Simulation summary

MoWC (I-4m2) by PET-MAD-S 1.6 (machine-learned potential) => c44 108.6 GPa, VRH Poisson's ratio 0.295, polycrystalline P-wave velocity 6.112 km s⁻¹, polycrystalline transverse sound velocity 3.295 km s⁻¹, θD from elastic constants 472.8 K
SnZn2Mg2Ge3O12 (R3) by MACE-MPA-0 (machine-learned potential) => c44 47.52 GPa, maximum zone-centre vibrational frequency of the computational cell 650.7 cm^-1, ΔE_mix vs. R3 MgZnSn2O6 and R3 MgZnGe2O6 18.77 meV/atom, VRH Poisson's ratio 0.309, polycrystalline P-wave velocity 6.653 km s⁻¹, polycrystalline transverse sound velocity 3.495 km s⁻¹